First-principles data

the study of adsorption in BEEF-vdW (on RPBE's structures) predicts that the (110) surface of Co2MnAl [Fm-3m] has a σ_BEEF-vdW(ΔE_ads(H)) of 0.06 eV, a BEEF-vdW uncertainty in the adsorption energy of CO of 0.13 eV and a Bayesian error estimate (BEEF-vdW) for the difference in hydrogen and CO adsorption energies of 0.08 eV. the study of adsorption in BEEF-vdW (on RPBE's structures) predicts that a (10-10) slab of trigonal O6Ru2Zn [P321, #150] has a σ_BEEF-vdW(ΔE_ads(H)) of 0.13 eV, a σ_BEEF-vdW(ΔE_ads(S)) of 0.32 eV and a BEEF-vdW ensemble standard deviation of E_ads(H) − E_ads(S) of 0.25 eV. the study of adsorption in BEEF-vdW (on RPBE's structures) gives a (100) slab of monoclinic Ag4In3Li2 [C2/m, #12] a σ_BEEF-vdW(ΔE_ads(H)) of 0.13 eV, a σ_BEEF-vdW(ΔE_ads(Cl)) of 0.19 eV and a BEEF-vdW ensemble standard deviation of E_ads(H) − E_ads(Cl) of 0.13 eV. the study of adsorption in BEEF-vdW (on RPBE's structures) predicts that the (211) surface of Ti3Si2 [P4/mbm] has a σ_BEEF-vdW(ΔE_ads(H)) of 0.07 eV, a σ_BEEF-vdW(ΔE_ads(S)) of 0.13 eV and a BEEF-vdW ensemble standard deviation of E_ads(H) − E_ads(S) of 0.12 eV. the study of adsorption in BEEF-vdW (on RPBE's structures) predicts that a (103) slab of tetragonal NiP2Tb [I-4m2, #119] has a σ_BEEF-vdW(ΔE_ads(H)) of 0.09 eV, a σ_BEEF-vdW(ΔE_ads(S)) of 0.12 eV and a BEEF-vdW ensemble standard deviation of E_ads(H) − E_ads(S) of 0.14 eV. the study of adsorption in BEEF-vdW (on RPBE's structures) predicts that a (111) slab of orthorhombic GeLa2Pt3 [Pmm2, #25] has a σ_BEEF-vdW(ΔE_ads(H)) of 0.11 eV. the study of adsorption in BEEF-vdW (on RPBE's structures) gives a (001) slab of tetragonal BiHf2 [I4/mmm, #139] (slab: large) a σ_BEEF-vdW(ΔE_ads(H)) of 0.11 eV, a σ_BEEF-vdW(ΔE_ads(Cl)) of 0.13 eV and a BEEF-vdW ensemble standard deviation of E_ads(H) − E_ads(Cl) of 0.08 eV. the study of adsorption in BEEF-vdW (on RPBE's structures) predicts that the (100) surface of rock-salt TiC [Fm-3m] has a σ_BEEF-vdW(ΔE_ads(H)) of 0.11 eV.